Q: What does PBEsol on rescaled r2SCAN geometries give for the W-N pair (W on Mo's site and interstitial N) in Mo (space group Im3̄m) (4.85 Å pair in a 108-site cell, 1 host atom common to both first shells, N–Mo coordination number 6) (remark: not checked against measurements)?
A: The Eb (positive if bound) is 0.009 eV.